Relaxed structures from a DFT study of Si on La's site next to a vacancy of O in La2O3 (P-3m1); at a 4-fold site of O

They can include metastable forms, forms that only their symmetry keeps from distorting, and reference structures, such as a clean host or a free molecule. Many lattices were held, and may come from another functional. Learned potentials proposed many of the starting structures, and made any amorphous part.

A supercell with the defect (27 La, 41 O and 1 Si atoms, charge +1), relaxed in r2SCAN:
69
Lattice="9.8381 -3.408 0 1.9676 -10.224 -6.127 -1.9676 10.224 -6.127" pbc="T T T"
La 1.94 -1.148 -10.802
La 7.851 -4.585 -10.707
La 5.899 -1.176 -10.722
O 1.964 1.129 -10.17
O 3.908 -2.31 -10.09
O 5.974 1.152 -10.112
O 9.843 -5.742 -10.027
O 7.927 -2.281 -10.047
O 3.944 2.261 -8.357
O 9.825 -8.012 -8.253
O 3.969 -4.525 -8.333
O 1.943 -1.135 -8.315
O 5.892 -1.125 -8.278
O 0.006 2.328 -8.268
O 7.871 2.374 -8.315
O 7.787 -4.594 -8.215
La 9.804 -5.721 -7.663
La 3.92 -2.263 -7.679
La 7.865 -2.298 -7.694
La 1.968 1.143 -7.746
La 5.935 1.176 -7.691
La 0.005 4.637 -7.702
La 3.942 4.556 -7.698
La 7.8 -9.159 -7.629
La 5.795 -5.829 -7.626
La 2.025 -5.642 -7.585
O 10.083 -10.389 -6.287
O 7.73 -6.956 -6.241
O 1.98 -3.427 -6.198
O -0.004 0.055 -6.164
O 1.988 3.433 -6.151
O -0.021 6.993 -6.232
O 3.878 0.045 -6.13
O 7.862 0.061 -6.087
O 5.858 3.38 -6.12
O 4.019 6.791 -6.117
O 6.24 -10.408 -6.037
O 3.91 -6.427 -6.038
O 5.92 -3.307 -5.984
O 7.555 6.54 -6.048
La -0.035 2.329 -4.904
La 1.976 -1.096 -4.769
La 3.946 2.257 -4.77
La 5.919 -7.976 -4.69
La 1.99 -7.928 -4.672
La 9.855 -7.897 -4.608
La 3.97 -4.497 -4.605
La 7.86 -4.469 -4.646
La 5.922 -1.146 -4.608
La 7.842 2.239 -4.572
La 1.997 5.646 -4.615
O 5.949 -5.687 -3.984
O 9.897 -5.616 -4.017
O 1.897 1.192 -4.04
O 1.93 -5.645 -3.947
O 3.853 -2.151 -3.922
O 8.013 -2.183 -3.893
O 5.841 1.169 -3.908
O 3.881 4.406 -3.895
O 0.011 4.469 -3.916
O 7.869 -4.547 -2.261
Si 1.928 1.162 -2.312
O 3.956 -4.468 -2.151
O 5.955 -1.194 -2.198
O 2.01 -0.542 -2.152
O 3.466 1.891 -2.124
La 9.868 -5.54 -1.521
La 7.901 -2.348 -1.45
La 3.921 -2.139 -1.507

A supercell with the defect (27 La, 41 O and 1 Si atoms, charge +1), relaxed in HSE06:
69
Lattice="9.8381 -3.408 0 1.9676 -10.224 -6.127 -1.9676 10.224 -6.127" pbc="T T T"
La 1.916 -1.159 -10.788
La 7.846 -4.585 -10.704
La 5.886 -1.187 -10.707
O 1.968 1.126 -10.178
O 3.898 -2.302 -10.083
O 5.985 1.148 -10.104
O 9.832 -5.757 -10.023
O 7.927 -2.281 -10.05
O 3.944 2.256 -8.356
O 9.81 -8.016 -8.251
O 3.981 -4.508 -8.333
O 1.923 -1.136 -8.318
O 5.888 -1.129 -8.27
O 0.006 2.335 -8.279
O 7.873 2.37 -8.31
O 7.785 -4.594 -8.219
La 1.962 1.142 -7.756
La 9.792 -5.73 -7.673
La 3.906 -2.252 -7.688
La 7.872 -2.301 -7.703
La 5.936 1.175 -7.695
La 0.015 4.639 -7.71
La 3.942 4.551 -7.703
La 7.775 -9.163 -7.643
La 5.79 -5.84 -7.636
La 2.027 -5.622 -7.58
O 10.161 -10.426 -6.307
O 7.684 -6.99 -6.266
O -0.015 7.048 -6.265
O 1.971 -3.425 -6.212
O 9.813 -3.329 -6.167
O 1.975 3.443 -6.153
O 6.286 -10.415 -6.058
O 3.915 -6.394 -6.055
O 3.845 0.046 -6.143
O 7.874 0.061 -6.073
O 5.83 3.354 -6.118
O 4.02 6.785 -6.096
O 7.553 6.501 -6.047
O 5.943 -3.294 -5.942
La -0.04 2.339 -4.893
La 1.977 -1.093 -4.767
La 3.943 2.255 -4.777
La 5.933 -7.974 -4.67
La 1.989 -7.918 -4.66
La 9.863 -7.891 -4.583
La 3.984 -4.498 -4.599
La 7.857 -4.447 -4.625
La 5.926 -1.16 -4.594
La 7.825 2.221 -4.551
La 2.005 5.643 -4.595
O 1.893 1.19 -4.064
O 5.953 -5.691 -3.975
O 9.891 -5.619 -4.026
O 1.934 -5.634 -3.943
O 3.848 -2.153 -3.928
O 8.019 -2.179 -3.875
O 5.832 1.16 -3.915
O 3.877 4.402 -3.896
O 0.011 4.486 -3.913
O 7.864 -4.547 -2.254
Si 1.928 1.158 -2.34
O 3.962 -4.471 -2.155
O 5.957 -1.204 -2.203
O 2.013 -0.542 -2.182
O 3.462 1.886 -2.155
La 9.871 -5.536 -1.527
La 3.919 -2.138 -1.514
La 7.897 -2.348 -1.443

A supercell with the defect (27 La, 41 O and 1 Si atoms, charge +1), relaxed in PBEsol:
69
Lattice="9.8381 -3.408 0 1.9676 -10.224 -6.127 -1.9676 10.224 -6.127" pbc="T T T"
La 1.914 -1.161 -10.788
La 7.847 -4.587 -10.705
La 5.886 -1.188 -10.707
O 1.966 1.127 -10.175
O 3.897 -2.304 -10.082
O 5.979 1.146 -10.097
O 9.831 -5.757 -10.02
O 7.928 -2.281 -10.046
O 3.944 2.257 -8.36
O 9.806 -8.014 -8.26
O 3.98 -4.512 -8.337
O 1.921 -1.138 -8.327
O 5.886 -1.132 -8.269
O 0.004 2.34 -8.284
O 7.87 2.369 -8.317
O 7.785 -4.595 -8.22
La 1.962 1.14 -7.755
La 9.792 -5.732 -7.67
La 3.899 -2.253 -7.689
La 7.873 -2.302 -7.702
La 5.933 1.174 -7.692
La 0.016 4.645 -7.709
La 3.945 4.55 -7.701
La 7.777 -9.162 -7.643
La 5.792 -5.841 -7.635
La 2.021 -5.611 -7.573
O 10.156 -10.423 -6.302
O 7.686 -6.994 -6.261
O -0.019 7.049 -6.271
O 1.968 -3.433 -6.23
O 9.818 -3.321 -6.169
O 6.284 -10.423 -6.061
O 3.916 -6.387 -6.057
O 3.829 0.051 -6.148
O 7.873 0.062 -6.071
O 1.973 3.445 -6.148
O 5.826 3.353 -6.117
O 7.551 6.49 -6.051
O 4.042 6.796 -6.107
O 5.947 -3.302 -5.932
La -0.04 2.341 -4.904
La 1.979 -1.085 -4.764
La 3.942 2.255 -4.775
La 5.935 -7.973 -4.668
La 1.985 -7.911 -4.655
La 9.857 -7.89 -4.583
La 3.99 -4.496 -4.601
La 7.857 -4.445 -4.628
La 5.932 -1.163 -4.598
La 7.824 2.219 -4.554
La 2 5.638 -4.594
O 1.89 1.196 -4.063
O 5.953 -5.693 -3.971
O 9.893 -5.619 -4.027
O 1.936 -5.629 -3.941
O 3.854 -2.155 -3.934
O 8.018 -2.181 -3.874
O 5.834 1.153 -3.918
O 3.876 4.407 -3.897
O 0.012 4.488 -3.911
O 7.865 -4.548 -2.26
Si 1.933 1.159 -2.319
O 3.965 -4.47 -2.156
O 5.954 -1.202 -2.209
O 2.02 -0.567 -2.191
O 3.49 1.897 -2.159
La 9.874 -5.537 -1.53
La 3.917 -2.138 -1.517
La 7.881 -2.353 -1.436

A supercell with the defect (27 La, 41 O and 1 Si atoms, charge +1), relaxed in RPBE:
69
Lattice="9.8381 -3.408 0 1.9676 -10.224 -6.127 -1.9676 10.224 -6.127" pbc="T T T"
La 1.941 -1.15 -10.811
La 7.849 -4.582 -10.712
La 5.895 -1.186 -10.723
O 1.968 1.127 -10.186
O 3.903 -2.313 -10.09
O 5.982 1.146 -10.123
O 9.843 -5.747 -10.039
O 7.928 -2.278 -10.049
O 3.946 2.258 -8.368
O 9.826 -8.019 -8.253
O 3.978 -4.523 -8.326
O 1.94 -1.133 -8.325
O 5.887 -1.127 -8.273
O 0.008 2.331 -8.259
O 7.87 2.372 -8.313
O 7.791 -4.592 -8.214
La 1.972 1.141 -7.752
La 9.808 -5.726 -7.667
La 3.911 -2.263 -7.677
La 7.865 -2.298 -7.698
La 5.935 1.176 -7.693
La 0.009 4.644 -7.706
La 3.944 4.553 -7.701
La 7.799 -9.161 -7.628
La 5.802 -5.831 -7.623
La 2.031 -5.657 -7.591
O 10.116 -10.404 -6.305
O 7.738 -6.96 -6.246
O 1.979 -3.423 -6.202
O -0.001 0.051 -6.161
O 2.001 3.44 -6.151
O -0.016 6.99 -6.243
O 3.859 0.054 -6.128
O 7.851 0.068 -6.081
O 5.849 3.372 -6.124
O 7.558 6.556 -6.054
O 4.012 6.777 -6.097
O 6.239 -10.415 -6.039
O 3.896 -6.437 -6.044
O 5.929 -3.298 -5.97
La -0.036 2.335 -4.918
La 1.971 -1.082 -4.756
La 3.939 2.257 -4.764
La 5.924 -7.98 -4.698
La 1.996 -7.926 -4.681
La 9.859 -7.892 -4.611
La 3.972 -4.496 -4.611
La 7.863 -4.464 -4.647
La 5.925 -1.15 -4.605
La 7.839 2.231 -4.571
La 2.006 5.643 -4.615
O 5.952 -5.691 -3.997
O 9.898 -5.618 -4.013
O 1.879 1.208 -4.023
O 1.931 -5.642 -3.949
O 8.029 -2.176 -3.887
O 3.85 -2.148 -3.922
O 5.833 1.166 -3.902
O 3.889 4.404 -3.887
O 0.016 4.462 -3.916
O 7.869 -4.546 -2.26
Si 1.899 1.179 -2.272
O 3.961 -4.468 -2.158
O 5.962 -1.2 -2.193
O 1.994 -0.547 -2.125
O 3.461 1.908 -2.087
La 9.867 -5.545 -1.518
La 7.926 -2.341 -1.455
La 3.921 -2.141 -1.506
